* Fe₂PdNi₆(001) surface (space group C2/m), 21.4-Å-thick slab: DFT-PBEsol specific surface energy 2.94 J m⁻²
* Sr₃As₂(100) surface (space group Immm), 11.4-Å-thick slab: hybrid DFT (HSE06) (remark: doubtful: it includes the strain energy of another functional's geometry) specific surface energy 0.77 J m⁻²
* Ti2NbGe2 (space group P4/mbm), (100) surface, 13.6 Å film: HSEsol (remark: doubtful: it includes the strain energy of another functional's geometry) specific surface energy 2.75 J m⁻²
* BaSrCdAs2 (space group Cmc21), (100) surface, 6.7 Å film: hybrid DFT (HSE06) specific surface energy 0.83 J m⁻²
* CaNi₃Sb₂(100) surface (space group C2/m), 7.1-Å-thick slab: hybrid DFT (HSE06) (remark: doubtful: it includes the strain energy of another functional's geometry) specific surface energy 1.12 J m⁻²
* NaAsS₂(001) surface (space group C2/c), 13.7-Å-thick slab: hybrid DFT (HSE06) specific surface energy 0.11 J m⁻²
* Sc₄RhAu₂Ag(101̄0) surface (space group R3̄m), 6.8-Å-thick slab: hybrid DFT (HSE06) (remark: doubtful: it includes the strain energy of another functional's geometry) specific surface energy 1.38 J m⁻²
* RbCa₂Cl₅(100) surface (space group Immm), 4.2-Å-thick slab: PET-OMAD-S+D3(BJ) (machine-learned potential) specific surface energy 0.35 J m⁻²
* BaZn2AsSb (space group P4/nmm), (100) surface, 4.8 Å film: DFT-PBEsol specific surface energy 0.54 J m⁻²
* Lu2MoO6 (space group I-42m), (101) surface, 15.4 Å film: DFT-PBEsol specific surface energy 0.85 J m⁻²
* RbMgIrCl₆(112̄0) surface (space group P312), 9.4-Å-thick slab: hybrid DFT (HSE06) specific surface energy 0.37 J m⁻²
* SrLaAu₃(001) surface (space group Cmcm), 6.9-Å-thick slab: DFT (r2SCAN) specific surface energy 0.90 J m⁻²